With DFT-r2SCAN, we obtain for F3 Ga2 O9 P3 (P6_3/m) a single-crystal elastic constant C11 of 67.9 GPa, a single-crystal elastic constant C12 of -5.6 GPa, a single-crystal elastic constant C13 of 16.9 GPa, a single-crystal elastic constant C33 of 158 GPa and a single-crystal elastic constant C44 of 20.4 GPa.
With DFT-r2SCAN, we obtain for Ca2AgZn5 intermetallic (Cmcm) a real part of the dielectric function at 633 nm of -17 and an imaginary part of the relative permittivity at 633 nm of 14.